Within PBE+D3(BJ), HgPbSe₂ (P6̄m2, No. 187) (at a pressure of 2 GPa) is found to have a volume of 31.8 Å^3/atom. Within r2SCAN+D3(BJ), Ga2S2Te (I41md) is found to have a volume of 25.3 Å^3/atom. Al₄ISe₂S (Cm, No. 8) was studied in PET-MAD-S 1.6 (machine-learned potential), where its volume equals 30.2 Å^3/atom. Hf₃Ge₃N₈ (P6̄, No. 174) was studied in r2SCAN, where its volume equals 14.6 Å^3/atom.